Calculated properties

HSE06 on r²SCAN geometries gives a Zn atom (bonded to 3 O; 3.52 Å from the defect) at interstitial H (charge +1; as a hydroxyl; nearest metals Zn at 2.5 Å, In at 2.6 Å, Zn at 2.6 Å, In at 2.8 Å and In at 3.0 Å) in low-density amorphous structure of InGaZnO₄ at 4.75 grams per cubic centimetre (remark: such values missed their lab check; a learned potential made the glass) a nuclear quadrupole coupling constant C_Q of ⁶⁷Zn of -50.3 MHz.
DFT (r2SCAN) gives an O vacancy with added N near the interface of amorphous HfO2 on amorphous In3GaZn2O8 (2.9 Å into the amorphous In3GaZn2O8 from interface 1) (remark: one site in one model; the glass itself may hold the carrier; the same calculation in HSE06 missed its lab check) a thermodynamic transition level ε(+2/-1) relative to the valence band maximum of amorphous In₃GaZn₂O₈ of 0.66 eV.
DFT (r2SCAN) gives a (210)-oriented Si surface (Fd3̄m, no. 227) (18.2 Å slab, relaxed in the 1×1 cell, cut between atomic planes 0.61 Å apart, for the Si atom 1.61 Å below the outermost atom) an out-of-plane displacement Δz from the bulk site (positive outward) of 0.08 Å, an in-plane shift Δr_∥ from the bulk lattice site of 0.07 Å, a q_Bader of 0.06 e and a nearest-neighbour Si-Si distance of 2.365 Å.
a collision-limit estimate on PBE0-D3(BJ) predicts that the gas-phase reaction TeClBr → TeCl + Br (remark: not checked against measurements; spin-orbit coupling is treated only roughly) has a log10 of an upper bound on the high-pressure rate constant in s⁻¹ at 200 °C of -7.6, a log10 of an upper bound on the high-pressure rate constant in s⁻¹ at 300 °C of -3.6 and a log10 of an upper bound on the high-pressure rate constant in s⁻¹ at 400 °C of -0.8.